With LC-ωPBE-D3(BJ)/SMD//B3LYP-D4, we obtain for rupture of the silicon–oxygen bond of the low-k organosilicate model compound Si(CH₃)₂(OH)-OSiH₃ by the H₂F₃⁻ anion in an aqueous medium (3 additional explicit H₂O, etchant at 1 mol L⁻¹, associative reaction path) (remark: this method missed its lab check) a Gibbs energy of activation at 25 °C taken as the largest increase from the reactants or any preceding minimum of 79.6 kJ mol⁻¹ and a base-10 logarithm of the per-bond Eyring rate in s⁻¹ at 25 °C and an etchant concentration of 1 mol L⁻¹ of -1.2. With DFT-PBEsol, we obtain for a random distribution of Ti on the Ir sublattice of Ir (Fm-3m) (12.0 defects per 100 lattice sites) a smallest nearest-neighbour separation between titanium atoms of 2.74 Å, a d_min(Ti–Ir) of 2.59 Å and a smallest nearest-neighbour separation between iridium atoms of 2.63 Å. Calculations on Zr on In's site in InAl3P4 (P-43m) (an ordered alloy) with r2SCAN with HSE06 band edges (remark: a further charge may be stable; this method missed its lab check) yield a maximum stable charge state, q_max of 1 e and a minimum stable charge q_min of 0.00 e. Calculations on a complex of an Al atom occupying a Hf lattice site and an O-site vacancy in baddeleyite-type HfO₂ (O site, CN = 3 (Hf), d_avg = 2.08 Å, M = 0 μB (q = +1), 1 μB (q = 0)) with DFT-r2SCAN (remark: such barriers missed their lab check, and real ones can be far lower) yield a classical barrier to electron trapping by the defect in charge state +1, from configuration-coordinate curves of 0.00 eV and an activation barrier for capture of an electron at charge +1, Marcus model of 0.00 eV. With r2SCAN on HSE06 geometries, we obtain for a complex of a C atom occupying a P lattice site and antisite P on the In sublattice in zinc-blende InP (charge 0, spin 1/2, about Cs symmetry, nucleus: In with 1 C at 2.32 Å and 3 P at 2.58 to 2.61 Å, 5.98 Å from the atom with the most spin) (remark: the isotropic part lacks core polarization; in a test radical the isotropic part was over 25% off the all-electron value) an A_iso(¹¹⁵In) of 339 MHz and an anisotropic ¹¹⁵In hyperfine interaction constant b (A∥ = a + 2b) of 8.43 MHz. With DFT-r2SCAN, we obtain for a freestanding 0.81-nm-diameter nanowire oriented along the [100] direction of Ni₂Si (Pnma) (24-atom Ni₁₆Si₈ repeat unit) (remark: partly reconstructed from the ideal cut) an average change in bond distances from the unrelaxed bulk cut to the optimized geometry of -1.2 % and a largest center-to-center distance between atoms across the nanowire of 6.8 Å. With HISS, we obtain for an O-vacancy defect near the SiO₂–4H-SiC(1-100) interface (3.1 Å from interface 1 in a-SiO₂, coordinated by 2 Si) (remark: one site in one model; shallow levels aren't counted) a stable charge state across the 4H-SiC band gap of 0.00 e. Calculations on a surface Zn atom (bonded to 4 O; 1.2 Å below the adsorbate-free surface's top heavy atom; one of 4 alike) beside reacted SiH2Cl2 (split into ClH2Si (on O) and Cl (on Zn)) on hydroxylated wz-ZnO(0001) (5.6 μ-OH nm⁻²) (adsorbate coverage of 0.92 per nm²) with PBEsol ΔSCF on r2SCAN+rVV10 geometries (remark: its lab check passed, but had no case like this; the slab has an unscreened polarization field; the slab's own field lowers the top's lines by roughly 0.2 eV against the substrate's; its calibration, in a metal, may not carry over; other products may be lower) yield a Zn 2p3/2 BE (vs. E_vac of the adsorbate-free surface, one-point calibration to experiment) of 1024.35 eV. Calculations on the reaction O-Ta(NMe2)4* + H2O → O-Ta(NMe2)3(OH)* + HNMe2 (co-reactant's ligand exchange; following O-H* + Ta(NMe2)5 → O-Ta(NMe2)4* + HNMe2; the grafted Ta is bonded to one O of the surface) on hydroxylated hexagonal La2O3(0001), with 10.0 OH per nm² (1.20 nm² cell) with HSE06-D3(BJ)//r2SCAN+rVV10 (remark: not checked against measurements) yield a binding energy before reaction (negative if bound) of -0.81 eV, a ΔE_rxn from the separated reactants to the separated products of -0.37 eV, an overall reaction energy at the best site found, separated reactants to separated products of -1.11 eV, an E(adsorbed products) − E(separated reactants), before desorption of -0.97 eV and an energy cost of desorbing the gaseous product from the surface of 0.60 eV. Calculations on the decomposition of Si₃H₈* to SiH₃SiHSiH₃* + H* over silicon-terminated tetragonal WSi₂(112) with preadsorbed tungsten (18.5 atoms/nm²) (in-plane cell area 1.24 nm²) with r2SCAN+rVV10//rev-vdW-DF2 (remark: the same calculation in rev-vdW-DF2 missed its lab check on clean surfaces' barriers; an adsorbate has partly split; an adsorbed state may be short-lived; the layer is metastable; only an estimate, as no saddle converged; a reactant or product has no intact minimum; the top lies below the separated reactants or products) yield an Ea,rev (from separately adsorbed products) of -0.31 eV. With ωB97M-V/SMD//B3LYP-D4, we obtain for the breaking of the silicon-silicon bond in SiF₃-SiH(SiH₃)₂ (a molecular model of silicon) by HF under aqueous conditions (3 additional explicit H₂O, etchant at 1 mol L⁻¹, associative reaction path) (remark: this method missed its lab check; the change with temperature is unreliable; B3LYP-D4 and ωB97M-V disagree, so the saddle may be misplaced; a lower path may exist) a Gibbs energy of activation at 80 °C taken as the largest increase from the reactants or any preceding minimum of 92.5 kJ mol⁻¹ and a base-10 logarithm of the per-bond Eyring rate in s⁻¹ at 80 °C and an etchant concentration of 1 mol L⁻¹ of -0.8. Calculations on gaseous MgCp(NEt2) (name: (cyclopentadienyl)(diethylamido)magnesium) with PBE0-D3(BJ)//ωB97X-D3(BJ) (remark: not checked against measurements) yield a first vertical ionization energy of 6.83 eV and a first adiabatic ionization energy of 6.60 eV. With r2SCAN+rVV10, we obtain for a van der Waals heterostructure of monolayer PtS₂ on polar monolayer Al₂Te₃ (α-In₂Se₃ structure) ((2×2)/(√3×√3)R30° supercell, polar layer strained to match, polarization pointing away from PtS₂ on its octahedral side) (remark: not checked against measurements) a valence band maximum relative to the vacuum above (at 0.40 of the way from Γ to K in the supercell's folded zone) of -6.001 eV, a VBM weight on layer 1 from the bottom of 100 %, a VBM weight on layer 2 from the bottom of 0.00 %, a CBM energy w.r.t. the top-side vacuum level, at M of the supercell BZ of -4.883 eV, a CBM weight on layer 1 from the bottom of 80 % and a CBM weight on layer 2 from the bottom of 20 %. With r2SCAN+rVV10 with HSE06 band edges, we obtain for an Ir atom occupying a Mo lattice site in rhombohedral MoS₂ (remark: such peaks were too low in GaN) a luminescence band maximum for radiative capture of a hole by the defect with charge -1 of 0.66 eV. With DFT-PBEsol, we obtain for interstitial N diffusion along the Σ5 (310)[001] symmetric tilt boundary of CsCl-type RhAl (remark: not checked against measurements) a migration energy along [001] of 0.32 eV, a migration energy along [1-30] of 2.13 eV, a lowest-direction migration energy relative to bulk of 0.20 eV and a migration barrier in the easiest direction minus the bulk's, plus the segregation energy of -2.41 eV. Calculations on the band of the antisymmetric N-H stretch of hydrogen-bonded NH2 bonded to Si (one mode per cell) at the reacting site after the step N-H* + Hf(NMe2)4 → N-Hf(NMe2)3* + HNMe2 on amorphous Si₃N₄ at surface coverages of 4.3 nm⁻² for NH₂ and 4.3 nm⁻² for NH (in-plane cell area of 1.2 nm²) with rev-vdW-DF2 (remark: one small patch, and a learned potential made the glass; the product may have lower forms) yield an avg. bond length (stretching bonds) of 1.018 Å.